First-principles data

[GGA-PBEsol] HfO2:Sr (3.12 cat%) in the monoclinic P21/c phase with compensating V_O on 1.56% of sites, in-plane cell vectors of the polar phase's (001) plane scaled by -3% biaxial strain, own orientation of lowest energy, one special quasi-random Hf31SrO63 cell (remark: not checked against measurements): computed band gap (counting any defect levels) = 3.9 eV
[HSE] wurtzite AlN with Er on 50% of the cation sites, stress-free, one quasi-random Al24Er24N48 cell (remark: this method missed its lab check; 4f levels left out): computed band gap (counting any defect levels) = 3.5 eV
[HSE] La,Gd-codoped m-HfO2 (P21/c), 6.25% La and 6.25% Gd per cation site, compensating V_O on 3.12% of O sites, fully relaxed, single Hf28La2Gd2O62 SQS (remark: not checked against measurements; 4f levels left out): computed band gap (counting any defect levels) = 5.1 eV
[HSE06 on r2SCAN+rVV10 geometries] monoclinic (P21/c) HfO2 with Nb on 3.12% of the cation sites and N on 1.56% of the anion sites, stress-free, one quasi-random Hf31NbO63N cell (remark: not checked against measurements): computed band gap (counting any defect levels) = 4.7 eV
[HSE06 on r2SCAN+rVV10 geometries] polar o-HfO2 co-doped with cation-site V (12.5%) and anion-site N (6.25%), zero stress, single Hf28V4O60N4 SQS, lowest-energy unconstrained switching path found, 32 f.u. reversed: computed band gap (at the transition state) = 3.3 eV
[HSE06 on r2SCAN+rVV10 geometries] SrTiO3/SrHfO3 superlattice (perovskite structure, (111) orientation), layers alternately 1 and 1 cation planes thick, unstressed cell, SG P21/c (remark: not checked against measurements): computed band gap = 4.4 eV
[r2SCAN+rVV10] zb-GaN with 4.17% of the cation sites and 4.17% of the N sites left vacant for charge compensation, fully relaxed Ga46N46 supercell (remark: the same calculation in HSE06 missed its lab check): computed band gap (counting any defect levels) = 0.5 eV
[LDA] wurtzite AlN with Mg on 16.7% of the cation sites and Zr on 16.7% of the cation sites, (0001) film at 0% biaxial strain, one quasi-random Al32Mg8Zr8N48 cell (remark: the same calculation in HSE06 missed its lab check): computed band gap (counting any defect levels) = 2.0 eV
[LDA] wurtzite GaN co-doped with Sr (8.33% of cation sites) and Ge (8.33% of cation sites), fully relaxed, single Ga40Sr4Ge4N48 SQS (remark: the same calculation in HSE06 missed its lab check; the atoms moved further after the cell was relaxed, which leaves some stress): computed band gap (counting any defect levels) = 1.3 eV
[G0W0@PBEsol on r2SCAN+rVV10 geometries] perovskite KNbO3, (001) film at +3% biaxial strain, space group Amm2 (remark: not checked against measurements): computed band gap = 4.1 eV
[GGA-PBEsol] tetragonal (P42/nmc) HfO2 with Ce on 6.25% of the cation sites, clamped to the polar phase's (001) plane at -1% biaxial strain, in its own lowest orientation, one quasi-random Hf30Ce2O64 cell (remark: not checked against measurements): computed band gap (counting any defect levels) = 2.5 eV
[HSE06 on r2SCAN+rVV10 geometries] t-HfO2 (space group P42/nmc) co-doped with 6.25% La and 3.12% Ce on cation sites plus 1.56% compensating V_O per O site, fully relaxed, single Hf29La2CeO63 SQS (remark: not checked against measurements; the tetragonal cell is distorted, and is tetragonal only on average): computed band gap (counting any defect levels) = 3.4 eV